[r²SCAN] TaRu₂ [Cmmm, orthorhombic]: reflectance (450 nm) = 58 %, reflectance (550 nm) = 57 %, reflectance (633 nm) = 56 %, reflectance (650 nm) = 56 %
[r²SCAN] RuInSn [P4/nmm, tetragonal]: reflectance (450 nm) = 46 %, reflectance (550 nm) = 40 %, reflectance (633 nm) = 44 %, reflectance (650 nm) = 45 %
[r²SCAN] Sc4ZrCo [P4/mmm]: reflectance (450 nm) = 46 %, reflectance (550 nm) = 48 %, reflectance (633 nm) = 50 %, reflectance (650 nm) = 51 %
[r²SCAN] PdSnSe [P213]: reflectance (450 nm) = 49 %, reflectance (550 nm) = 48 %, reflectance (633 nm) = 51 %, reflectance (650 nm) = 50 %
[r²SCAN] CaYCu₃ [Cmcm, orthorhombic]: reflectance (450 nm) = 49 %, reflectance (550 nm) = 66 %, reflectance (633 nm) = 73 %, reflectance (650 nm) = 73 %
[r²SCAN] NiPtGe₂ [P2₁/m, monoclinic]: reflectance (450 nm) = 50 %, reflectance (550 nm) = 51 %, reflectance (633 nm) = 51 %, reflectance (650 nm) = 51 %
[r²SCAN] Ca₂Ni₃AlGe₄ [P4̄m2, tetragonal]: reflectance (450 nm) = 37 %, reflectance (550 nm) = 43 %, reflectance (633 nm) = 49 %, reflectance (650 nm) = 50 %
[r²SCAN] La₂Ir₅Ga₂ [R3̄m, rhombohedral]: reflectance (450 nm) = 56 %, reflectance (550 nm) = 60 %, reflectance (633 nm) = 63 %, reflectance (650 nm) = 63 %
[r²SCAN] YScPt₂ [Amm2, orthorhombic]: reflectance (450 nm) = 48 %, reflectance (550 nm) = 52 %, reflectance (633 nm) = 48 %, reflectance (650 nm) = 46 %
[r²SCAN] La₃PtAg₂ [Cmmm, orthorhombic]: reflectance (450 nm) = 45 %, reflectance (550 nm) = 53 %, reflectance (633 nm) = 49 %, reflectance (650 nm) = 49 %
[r²SCAN] RaAgF₆ [R3̄m, rhombohedral]: reflectance (450 nm) = 19 %, reflectance (550 nm) = 16 %, reflectance (633 nm) = 13 %, reflectance (650 nm) = 12 %
[r²SCAN] YNiGa2 [Cmcm]: reflectance (450 nm) = 47 %, reflectance (550 nm) = 50 %, reflectance (633 nm) = 60 %, reflectance (650 nm) = 60 %
[r²SCAN] MgCu2In [P63/mmc]: reflectance (450 nm) = 54 %, reflectance (550 nm) = 72 %, reflectance (633 nm) = 66 %, reflectance (650 nm) = 64 %
[r²SCAN] Hf₃Pd₂Zn₃ [P6̄2m, hexagonal]: reflectance (450 nm) = 53 %, reflectance (550 nm) = 54 %, reflectance (633 nm) = 62 %, reflectance (650 nm) = 62 %
[r²SCAN] WRuIr₂ [Ama2, orthorhombic]: reflectance (450 nm) = 62 %, reflectance (550 nm) = 60 %, reflectance (633 nm) = 57 %, reflectance (650 nm) = 58 %
[r²SCAN] CaIrP [P2₁3, cubic]: reflectance (450 nm) = 51 %, reflectance (550 nm) = 54 %, reflectance (633 nm) = 46 %, reflectance (650 nm) = 46 %
[r²SCAN] LaRh₃In₂ [P6/mmm, hexagonal]: reflectance (450 nm) = 49 %, reflectance (550 nm) = 57 %, reflectance (633 nm) = 54 %, reflectance (650 nm) = 55 %
[r²SCAN] CeCoSi [P4/nmm]: reflectance (450 nm) = 43 %, reflectance (550 nm) = 50 %, reflectance (633 nm) = 54 %, reflectance (650 nm) = 54 %
[r²SCAN] Sc₄RuIr₂ [R3̄m, rhombohedral]: reflectance (450 nm) = 40 %, reflectance (550 nm) = 44 %, reflectance (633 nm) = 48 %, reflectance (650 nm) = 51 %
[r²SCAN] HfTi₆Mn₂ [C2/m, monoclinic]: reflectance (450 nm) = 59 %, reflectance (550 nm) = 56 %, reflectance (633 nm) = 55 %, reflectance (650 nm) = 55 %
[r²SCAN] HfIrGe [Pnma, orthorhombic]: reflectance (450 nm) = 45 %, reflectance (550 nm) = 50 %, reflectance (633 nm) = 51 %, reflectance (650 nm) = 51 %
[r²SCAN] La3Si5 [Cmcm]: reflectance (450 nm) = 47 %, reflectance (550 nm) = 46 %, reflectance (633 nm) = 46 %, reflectance (650 nm) = 46 %
[r²SCAN] ErCo₂Ge₂ [I4/mmm, tetragonal]: reflectance (450 nm) = 44 %, reflectance (550 nm) = 41 %, reflectance (633 nm) = 45 %, reflectance (650 nm) = 45 %
[r²SCAN] TaIrGa [P6̄2m, hexagonal]: reflectance (450 nm) = 55 %, reflectance (550 nm) = 54 %, reflectance (633 nm) = 51 %, reflectance (650 nm) = 50 %
[r²SCAN] Zr₆GeTe₂ [P6̄2m, hexagonal]: reflectance (450 nm) = 42 %, reflectance (550 nm) = 60 %, reflectance (633 nm) = 64 %, reflectance (650 nm) = 63 %
[r²SCAN] WPd₅Au₄ [P4/mmm, tetragonal]: reflectance (450 nm) = 55 %, reflectance (550 nm) = 59 %, reflectance (633 nm) = 65 %, reflectance (650 nm) = 66 %
[r²SCAN] TiPd6Cu2 [C2/m]: reflectance (450 nm) = 62 %, reflectance (550 nm) = 63 %, reflectance (633 nm) = 67 %, reflectance (650 nm) = 68 %
[r²SCAN] AgAu₂ [Immm, orthorhombic]: reflectance (450 nm) = 40 %, reflectance (550 nm) = 82 %, reflectance (633 nm) = 92 %, reflectance (650 nm) = 92 %
[r²SCAN] LaMgMnSi₂ [I4̄m2, tetragonal]: reflectance (450 nm) = 47 %, reflectance (550 nm) = 47 %, reflectance (633 nm) = 48 %, reflectance (650 nm) = 48 %
[r2SCAN+rVV10] TmTe3 [Cmcm]: reflectance (450 nm) = 26 %, reflectance (550 nm) = 51 %, reflectance (633 nm) = 65 %, reflectance (650 nm) = 66 %
[r²SCAN] Ni2In-type MnNiGe: reflectance (450 nm) = 50 %, reflectance (550 nm) = 54 %, reflectance (633 nm) = 56 %, reflectance (650 nm) = 55 %
[r²SCAN] BaPdAsO₆ [P312, trigonal]: reflectance (450 nm) = 21 %, reflectance (550 nm) = 17 %, reflectance (633 nm) = 13 %, reflectance (650 nm) = 12 %